First-principles data

## V_O + N near the interface of a-HfO2 on a-InGaZn4O7, depth in a-InGaZn4O7 = 1.8 Å, relative to interface 1
HISS results
remark: one site in one model; the defect moves or rebonds away from this site; includes a wider rearrangement of the stack; the same calculation in HSE06 missed its lab check
transition level above valence band of amorphous InGaZn4O7 (+5/+4): 1.53 eV